First-principles data

According to LDA, perovskite (CaTiO3)_8 containing 3 Ca-site Nd and 3 Ti-site Al (quasi-random site occupation (one cell), zero-stress geometry) (remark: not checked against measurements; the perovskite cell's tilts and polarity may come from its cation order) has an excess energy over a mechanical mixture of 0.625 perovskite CaTiO3 and 0.375 perovskite NdAlO3 of 51.4 meV per formula unit.